crystal	system	theory	remark	bond length d(W-O) [angstrom]	shortest W-Cl bond distance [angstrom]	largest bond length d(W–Cl) [angstrom]	bond length between adsorbate W and surface Si [angstrom]	bond length between adsorbate W and surface Co [angstrom]	vertical position with respect to the top non-H surface atom prior to adsorption [angstrom]
bare CoSi2(111) slab whose topmost trilayer is Si–Co–Si	W atom (bonded to O and 4 Cl, and to Si and Co of the surface) of intact adsorbed WOCl4, coverage 0.91 per nm²	r2SCAN+rVV10	partly dissociated, with a bond stretched by over 18%; at best metastable, as a reacted form is lower	1.82	2.30	2.85	2.52	2.72	1.9